- bare CoSi2(111), ending in a Si-Co-Si trilayer, surface Co atom (bonded to 7 Si, and to Si of the adsorbate; 0.5 Å below the adsorbate-free surface's top heavy atom) beside reacted SiH2(NEt2)2 (split into C8H21N2Si (on Co and Si) and H (on Co)), coverage 0.91 per nm²: r²SCAN ΔSCF on r²SCAN+rVV10 geometries (remark: its lab check passed, but had no case like this; other products may be lower) Co 2p3/2 CLS relative to the substrate component 0.33 eV, initial-state component of the Co 2p3/2 binding energy shift with respect to the substrate line 0.34 eV, final-state (screening) contribution to the Co 2p3/2 binding energy shift from the substrate line -0.01 eV
- pristine cobalt (0001) substrate, surface Co atom (bonded to 9 Co, and to F of the adsorbate; 0.2 Å above the adsorbate-free surface's top heavy atom; one of 6 alike) beside reacted MoF6 (split into F5Mo (on Co) and F (on Co)), θ = 1.19 nm⁻²: r²SCAN ΔSCF on r²SCAN+rVV10 geometries (remark: its lab check passed, but had no case like this; other products may be lower; about the mean of a spin-split line) Co 2p3/2 CLS relative to the substrate component -0.18 eV, initial-state component of the Co 2p3/2 binding energy shift with respect to the substrate line -0.15 eV, final-state (screening) contribution to the Co 2p3/2 binding energy shift from the substrate line -0.03 eV